| Formula | Symmetry | Case | Functional | N↑ − N↓ summed over all Hf atoms [electrons] | N↑ − N↓ summed over all N atoms [electrons] | N↑ − N↓ summed over all O atoms [electrons] |
|---|---|---|---|---|---|---|
| monoclinic HfO2 | P21/c, monoclinic | (N_O + N_O) complex, charge +3, spin 1/2, on the O site with 3 Hf at a mean 2.08 Å and the O site with 3 Hf at a mean 2.08 Å, about C1 symmetry | HSE06 hybrid DFT | 0.10 | 0.80 | 0.11 |